DFT results

| Formula | Space group | System | Theory | Remark | Result |
|---|---|---|---|---|---|
| Ta3TeI7 | P63mc | sheet, 2 layers | rVV10 | doubtful | VBM depth below vacuum 5.26 eV |
| Ga2Al2BP5 | Cm | - | MN15-L | - | median energy of optical excitations 5.450 eV |
| La7Bi2SbN2 | I4/mmm | neutral O interstitial, 24-atom cell | SCAN+rVV10 | - | D(E) averaged from about 0.4 eV below to about 0.4 eV above E_F 0.634 states/eV per atom |
| Be2Cd2Zn3S7 | Cm | In substituting for Cd (site 2 of 2), 1 in 6 | r2SCAN | - | a-axis lattice constant 12.66 Å; cell length b 3.755 Å; unit-cell edge length c 11.56 Å; mean distance between the dopant and its 4 nearest neighbours 2.643 Å; relative change in volume per atom 0.709 % |
| Cd7HgS6Te2 | P3m1 | - | r2SCAN | - | a-axis lattice constant 4.283 Å; unit-cell edge length c 27.93 Å |
| SrCl4(100) slab | P-1 | 10.2 Å film | PBEsol | - | VBM depth below vacuum 7.36 eV |
| Ca2BiF | P4/nmm | (100) surface, 11.6 Å film | SCAN+rVV10 | - | electron affinity χ 2.35 eV |
| ordered BaZnGe0.5Sn0.5 | P-6m2 | Ga on the Sn site, 1 in 4 | BEEF-vdW | doubtful: the average over energy may be far from the value at the Fermi level itself, and can even change the other way | D(E) averaged from about 0.4 eV below to about 0.4 eV above E_F 0.442 states/eV per atom |
| Cd4Hg3S6Se | R3m | neutral Hg vacancy (next to 1 S and 3 Se), 42-atom cell | r2SCAN | - | average nearest-neighbor outward relaxation at the defect site -0.275 Å; maximum host-atom displacement 0.302 Å |
| ordered Hf1.5Zr2.5C2SO | Pm | - | PBEsol | - | ΔE_f -1.64 eV per atom |
| CaNiAl(010) slab | Pbcm | 15.0 Å film | HSE06 | - | D(E) averaged from about 0.2 eV below to about 0.2 eV above E_F 0.387 states/eV per atom |
| Ta2SbO7F | Cmmm | - | B3PW91 | - | computed energy gap 3.49 eV |
| BaZrWN4 | P2_1/m | neutral N vacancy (site 2 of 3), 28-atom cell | PBEsol | doubtful: the moment doesn't fit the electron count, so bands are partly filled on this k-mesh | M_tot per cell 0.809 μ_B; largest atomic spin magnetic moment 0.076 μ_B |
| Au2AgZn | P4/mmm | (110) surface, 4.2 Å film | PBEsol | - | vacuum work function 4.67 eV |
| Au3Cu2In | Cmmm | - | HSE06 | - | D(E) averaged from about 0.4 eV below to about 0.4 eV above E_F 0.236 states/eV per atom |
| SbTe5 | P2/m | In on the Sb site, 1 in 4 | LDA | - | D(E) averaged from about 0.4 eV below to about 0.4 eV above E_F 0.439 states/eV per atom |